kesterite ZnCu2GeS4, W at the Ge position, 1 of 4 replaced by r2SCAN+D3(BJ) => total magnetization of the cell 2 Bohr magnetons, largest local spin magnetic moment μ_spin 1.105 Bohr magnetons
monoclinic ZrY2O5 in C2/c, no. 15, neutral vacant Zr site, 32-atom supercell by r²SCAN (remark: doubtful: the cell, or its vacuum, may be too small for this result) => total magnetization of the cell 2 Bohr magnetons, largest local spin magnetic moment μ_spin 0.715 Bohr magnetons
tetragonal CuLa2LiO2S2 in P-4m2, no. 115, neutral vacant La site, 32-atom supercell by r²SCAN (remark: doubtful: the moment doesn't fit the electron count, so bands are partly filled on this k-mesh) => total magnetization of the cell 0.866 Bohr magnetons, largest local spin magnetic moment μ_spin 0.080 Bohr magnetons
trigonal Mo3WTaN5 in P3m1, no. 156, Mn at the W position, 1 of 4 replaced by HSEsol (remark: doubtful) => total magnetization of the cell 3.422 Bohr magnetons
tetragonal Na2KCsTe2 in P4mm, no. 99, As at the Te position (site 2 of 2), 1 of 8 replaced by r²SCAN => total magnetization of the cell 1 Bohr magnetons, largest local spin magnetic moment μ_spin 0.340 Bohr magnetons
orthorhombic Mg2SiO4 in Cmc2_1, no. 36, Rh at the Si position, 1 of 6 replaced by GGA-PBEsol => total magnetization of the cell 1 Bohr magnetons, largest local spin magnetic moment μ_spin 0.462 Bohr magnetons
gamma-TaNO, Pb at the Ta position (next to 4 N and 2 O), 1 of 16 replaced by GGA-PBEsol => total magnetization of the cell 0.998 Bohr magnetons, largest local spin magnetic moment μ_spin 0.210 Bohr magnetons
monoclinic Al5In3PAs7 in Pm, no. 6, neutral vacant In site (site 2 of 3), 32-atom supercell by r²SCAN (remark: doubtful: the moment doesn't fit the electron count, so bands are partly filled on this k-mesh) => total magnetization of the cell 0.890 Bohr magnetons, largest local spin magnetic moment μ_spin 0.284 Bohr magnetons